## gaseous GeBr3, name: tribromogermyl radical
binary-encounter-Bethe (BEB) theory on G0W0 levels//ωB97X-D3(BJ) results
remark: not checked against measurements
electron-impact ionization rate coefficient (Maxwellian electrons, kT = 2 eV): 5.5e-16 m³/s
electron-impact ionization rate coefficient (Maxwellian electrons, kT = 3 eV): 4.5e-15 m³/s
electron-impact ionization rate coefficient (Maxwellian electrons, kT = 5 eV): 2.8e-14 m³/s
electron-impact ionization rate coefficient (Maxwellian electrons, kT = 10 eV): 1.3e-13 m³/s